{"compound": "InGaZnO4 (amorphous, low density, 5.53 g/cm³)", "system": "O atom (neighbours Ga at 1.84 Å (which has 4 O), Ga at 1.85 Å (4 O), Zn at 2.05 Å (5 O); 3.44 Å from the defect) at an O vacancy (charge 0; the missing O was bonded to 2 In and 1 Ga; nearest metals In at 1.5 Å, In at 2.0 Å, Ga at 2.9 Å, Ga at 3.2 Å and In at 3.2 Å), 1 eV broadening, energy scale calibrated to ZnO's measured peak", "method": "r2SCAN with a full core hole", "remark": "such values missed their lab check; a learned potential made the glass", "oxygen K-edge XAS onset (0.25 Mb cross-section threshold) [eV]": 532.23, "normalized first moment of the O K-edge XAS spectrum over 528–548 eV [eV]": 538.80, "energy of the 1st of 4 peaks in the oxygen K-edge X-ray absorption spectrum [eV]": 534.9, "photon energy of O K-edge absorption peak 2 of 4 [eV]": 537.2, "O K-edge XANES peak position (peak 3 of 4) [eV]": 540.2, "O K-edge XANES peak energy (peak 4 of 4) [eV]": 546.1}